Compound; Space group; System; Theory; Remark; Result
amorphous 1:3:2 indium-gallium-zinc oxide; -; O atom (neighbours Ga at 1.83 Å (which has 4 O), Ga at 1.88 Å (4 O), Zn at 2.02 Å (4 O)), defect-free, quenched sample 5, 1 eV broadening, energy scale calibrated to ZnO's measured peak; r²SCAN with a full core hole; "not checked against measurements; a learned potential made the glass"; "peak cross-section of the O K-edge absorption (1st of 3 peaks) 1.16 Mb; peak cross-section of the O K-edge absorption (2nd of 3 peaks) 0.96 Mb; peak cross-section of the O K-edge absorption (3rd of 3 peaks) 0.42 Mb"
(101) surface of α-cristobalite SiO₂ with 4.9 Q³ silanols/nm²; -; "band of the rock of CH3 bonded to N (mixed with the antisymmetric deformation of CH3 bonded to N; the highest in wavenumber of 3 such; 3 modes per cell) at the reacting site after the step Zn-O-H* + Hf(NMe2)4 → Zn-O-Hf(NMe2)3* + HNMe2 (earlier: ZnMe2 binds at O-H and loses Me as CH4, then H2O replaces the grafted group's Me with OH, releasing CH4), 1.6 nm² cell"; rev-vdW-DF2; "not checked against measurements; the product may have lower forms"; infrared intensity (per cell, field normal to the surface) 22 km/mol
clean (001)-oriented monoclinic ZrO₂ surface; -; "C atom (in C5H7O2; bonded to O and 2 C; one of 2 alike) of reacted acetylacetone (enol) (split into C5H7O2 (on Zr) and H (on O)), coverage 0.93 per nm²"; HSE06 ΔSCF on r²SCAN+rVV10 geometries; "not checked against measurements; the surface is metastable, as it has a lower form; other products may be lower; less sure, as electrons probably drifted into a level that the hole pulls down"; core-level C 1s binding-energy shift (relative to C bonded to O and 2 C in gaseous Hacac, C-O 1.25 Å, C-C 1.43 to 1.50 Å) 0.16 eV
theta-aluminium oxide; -; F_{O}–F_{O} pair, in its lowest form at each charge; HSE06; "the supercell may bias an open shell's anisotropy; not checked against measurements"; "lowest principal value of the elastic dipole (positive if it expands the crystal) (charge -1, Fermi level at the valence band top) 2.4 eV; middle principal value of the elastic dipole (positive if it expands the crystal) (charge -1, Fermi level at the valence band top) 9.9 eV; highest principal value of the elastic dipole (positive if it expands the crystal) (charge -1, Fermi level at the valence band top) 23.6 eV"
beta-gallia; -; vanadium atom occupying a gallium lattice site, on the Ga site with 6 O neighbours at a mean 2.00 Å, net spin 1 μB at charge +1 and 2 μB at charge 0; HISS; such values missed their lab check; "vertical emission energy if radiative (electron capture at charge +1) 1.72 eV; vertical photoionization energy (electron release from charge 0) 3.95 eV"
monoclinic hafnium dioxide; -; Sr_{Hf}–N_{O} pair, charge +2, spin 1/2, on the O site with 3 Hf at a mean 2.08 Å, about C1 symmetry, nucleus: Hf with 7 O at 2.03 to 2.36 Å, 3.24 Å from the atom with the most spin; DD-PBE0 on HSE06 geometries; -; net spin on the atom (in its Voronoi cell) 0.010 electrons
Si–Si bond rupture on H₂O attack in aqueous medium (silicon represented by the cluster Si(SiH₃)F₂–SiH₃); -; 4 further explicit waters, in pure water, associative path; ωB97M-V/C-PCM//B3LYP-D4; this method missed its lab check; "Gibbs energy of the reactant complex relative to the separated reactants (25 °C) 29.9 kJ/mol; Gibbs energy of the first transition state relative to the separated reactants (Si-O forms and H transfer, 25 °C) 48.4 kJ/mol; Gibbs energy of the intermediate relative to the separated reactants (adduct, 25 °C) 41.2 kJ/mol; Gibbs energy of the second transition state relative to the separated reactants (Si-Si breaks and H transfer, 25 °C) 87.4 kJ/mol; Gibbs energy of the product complex relative to the separated reactants (25 °C) -99.8 kJ/mol"
ruthenium metal; P6₃/mmc, #194; Ti on one Ru site paired with Cl displaced from the center of a second, vacant Ru site, 96-site supercell; r2SCAN; "not checked against measurements; may include binding to the vacancy beside Cl; only an order of magnitude, with no vibrational entropy"; "log10 of the equilibrium pairing constant (the pairs' concentration over the product of the lone atoms', all per host atom, in dilute solution at 100 °C) 5.7; log10 of the equilibrium pairing constant (the pairs' concentration over the product of the lone atoms', all per host atom, in dilute solution at 400 °C) 3.4"